Formula & Case & Method & Remark & Result \\
\hline
amorphous SiO₂ with 4.1 OH per 100 Å² of surface & Ge2H6 adsorbed, 1.45 nm² cell & transition-state theory on r2SCAN+rVV10 & not checked against measurements; one patch of a glass that a learned potential made; the slab has a lower form & Arrhenius activation energy for molecular desorption (250 °C) 0.42 eV; log₁₀ of the Arrhenius prefactor for desorption of the intact molecule, in s⁻¹, at 250 °C 15.7; log10[k_des,mol (s⁻¹)] at 150 °C 10.7; log10[k_des,mol (s⁻¹)] at 250 °C 11.7; log10[k_des,mol (s⁻¹)] at 350 °C 12.3; log10[k_des,mol (s⁻¹)] at 450 °C 12.7 \\
amorphous Si3N4 with 4.3 NH2 and 4.3 NH per nm² & Co(CO)3(NO) adsorbed, 1.16 nm² cell & transition-state theory on HSE06-D3(BJ)//r2SCAN+rVV10 & not checked against measurements; its electronic state is in doubt; one patch of a glass that a learned potential made; the reference surface relaxed to a lower form; the slab has a lower form & Arrhenius activation energy for molecular desorption (250 °C) 0.49 eV; log10[k_des,mol (s⁻¹)] at 150 °C 11.0; log10[k_des,mol (s⁻¹)] at 250 °C 12.1; log10[k_des,mol (s⁻¹)] at 350 °C 12.9 \\
amorphous Al₂O₃ with 7.2 OH per 100 Å² of surface & bis(ethylcyclopentadienyl)ruthenium adsorbed on a full inhibitor layer of ethanol (bound by EtOH + OH* → C2H5O* + H2O; 5.4 per nm²), 1.11 nm² cell & transition-state theory on r2SCAN+rVV10 & not checked against measurements; one patch of a glass that a learned potential made; the slab has a lower form; with estimated vibrations & Arrhenius activation energy for molecular desorption (250 °C) 0.65 eV; log₁₀ of the Arrhenius prefactor for desorption of the intact molecule, in s⁻¹, at 250 °C 18.2; log10[k_des,mol (s⁻¹)] at 150 °C 10.5; log10[k_des,mol (s⁻¹)] at 250 °C 12.0; log10[k_des,mol (s⁻¹)] at 350 °C 13.0 \\
clean W(110) & Mo(C6H6)2 adsorbed on a full inhibitor layer of acetylacetone (enol) (bound by Hacac → C5H7O2* + ½ H2; 2.7 per nm²), less one molecule per cell,, 1.48 nm² cell & transition-state theory on r2SCAN+rVV10 & not checked against measurements; a structure isn't fully relaxed; with estimated vibrations & Arrhenius activation energy for molecular desorption (250 °C) 2.22 eV; log₁₀ of the Arrhenius prefactor for desorption of the intact molecule, in s⁻¹, at 250 °C 17.6; log10[k_des,mol (s⁻¹)] at 150 °C -8.8; log10[k_des,mol (s⁻¹)] at 250 °C -3.8; log10[k_des,mol (s⁻¹)] at 350 °C -0.4 \\